Calculated properties

## Ni10Zn8PbBi2 in I4/mmm
DFT (r2SCAN) results
bulk modulus: 86 GPa

## antifluorite Li2Te in Fm-3m, (111) surface, against: InP
band alignment (HSE06, as a correction to r²SCAN+rVV10) results
barrier for electrons from InP by HSE06 at the most stable face: 2.49 eV
barrier for holes from InP by HSE06 at the most stable face: -0.73 eV
limiting barrier from InP by HSE06: -0.73 eV

## orthorhombic Ho1 Sc7 Se2 in Pma2
DFT (r2SCAN) results
remark: 4f moments left out; the magnetic order is undecided
largest atomic moment: 0.47 μB
magnetisation: 0.00 T
size of the spin polarisation at Fermi level: 0.00 %
lead of parallel spins over the best other order: -1 meV per magnetic atom

## tetragonal Ag5 Fe4 Ga3 Se12 in I4̄
DFT (r2SCAN) results
shear modulus: 16 GPa
Young's modulus: 45 GPa

## cubic Cu6 Na4 P16 Zn1 in I4̄3m
DFT (PBEsol) results
formation energy: -0.2 eV per atom

## monoclinic As3 Co1 Mo2 in P2₁/m
DFT (r2SCAN) results
magnetic moment: 0.0 μB per atom

## monoclinic Co3 Sc2 Si5 in C2/c, isolated Ga solute atom
DFT (r2SCAN) results
heat of solution of Ga: 0.03 eV
heat of solution of Ga at saturation: 0.18 eV
change of volume by one atom of Ga: 2.9 Å³
excess of the heat at saturation over that from the element: 0.15 eV

## hexagonal Ga16 Sb1 Y7 in P6/mmm, (112̄2) surface plane
DFT (r2SCAN) results
surface energy: 1.0 J/m²

## tetragonal N35 O5 Sc39 Sr1 in P4/m
DFT (r2SCAN) results
volume: 11 Å³ per atom

## hexagonal Ba3 O9 Ru2 Sr1 in P6₃/mmc, (101̄4) surface plane
DFT (r2SCAN) results
surface energy: 0.9 J/m²

## tetragonal Cs1 Ir2 Si2 in I4/mmm
DFT (r2SCAN) results
formation energy: -0.5 eV per atom

## trigonal I18 Pb8 Tb18 Zn1 in P3̄m1
r²SCAN+rVV10 results
volume: 35 Å³ per atom